DFT results

Within r²SCAN on HSE06 geometries, a pair made of the O vacancy and substitutional Zr on the Si site in α-quartz silicon dioxide (charge -1, spin 1/2, about C1 symmetry, nucleus: O with 2 Si at 1.60 to 1.62 Å, 3.63 Å from the atom with the most spin) (remark: in a test radical the isotropic part was over 25% off the all-electron value) is found to have a ¹⁷O hyperfine coupling (Axx + Ayy + Azz)/3 of -8.94 MHz and an axial component of the ¹⁷O hyperfine tensor, (A∥ − A_iso)/2 of -0.91 MHz.

Mg on Hf's site in monoclinic HfO2 [P21/c] (charge -1, spin 1/2, about C1 symmetry, nucleus: O with 2 Hf at 1.98 to 2.06 Å and 1 Mg at 2.02 Å, 2.78 Å from the atom with the most spin) was studied in PBEsol on HSE06 geometries (remark: this charge is never the stable one), where its ¹⁷O hyperfine coupling (Axx + Ayy + Azz)/3 equals -5.18 MHz, its axial component of the ¹⁷O hyperfine tensor, (A∥ − A_iso)/2 equals -8.63 MHz, its oxygen-17 quadrupole coupling constant (QCC) equals 1.13 MHz and its local spin population from Voronoi analysis equals 0.055 electrons.